- ordered Sr1.5Ca1.5Pd2 (space group Amm2, orthorhombic): DFT-r2SCAN ⟨V_Bader⟩(Sr) 25.5 Å3, ⟨V_Bader⟩(Ca) 16.3 Å3, ⟨V_Bader⟩(Pd) 37.6 Å3
- AgInLa (space group P-6m2, hexagonal): DFT-r2SCAN ⟨V_Bader⟩(La) 24.3 Å3, ⟨V_Bader⟩(Ag) 26.6 Å3, ⟨V_Bader⟩(In) 28.8 Å3